DFT results

magnesium selenide in P4/nmm, tetragonal
functional: DFT-LDA
calculated band gap: 1.86 eV
measured: MgSe (zinc blende, F-43m): band gap 4.05 eV (300 K)

La2PtPdP2 in P-6m2, hexagonal
functional: SevenNet-l3i5 (machine-learned potential)
bulk modulus: 108 GPa

YAlPAs in R3m, rhombohedral
functional: r2SCAN+D3(BJ)-ATM
remark: without LO-TO splitting
top optical phonon: 431 cm-1

MgHgZn2O4 in P3m1, trigonal
functional: HSE03
calculated band gap: 0.80 eV

HgZn2SeTe2 in Imm2
functional: PET-MAD-S 1.6+D3(BJ) (machine-learned potential)
shear modulus (Hill average): 21.12 GPa
Young's modulus (Hill average): 55.54 GPa
Poisson's ratio (Hill average): 0.315
longitudinal speed of sound in a polycrystal: 3.460 km/s
transverse speed of sound in a polycrystal: 1.798 km/s
elastic Debye temperature: 196.8 K

Sn9Si in R3m, rhombohedral
functional: PET-MAD-S 1.6 (machine-learned potential)
volume: 33.9 Å³/atom

NbS in P-6m2
functional: r²SCAN
bulk modulus: 189 GPa

CoRhSi4 in P4/mmm
functional: GGA-PBEsol
density of states within about 0.4 eV of the Fermi level: 0.283 states/eV per atom
shear modulus (Hill average): 58.99 GPa
Young's modulus (Hill average): 159.3 GPa
highest zone-centre vibration of the computed cell: 439.0 cm⁻¹
Poisson's ratio (Hill average): 0.350
longitudinal speed of sound in a polycrystal: 6.773 km/s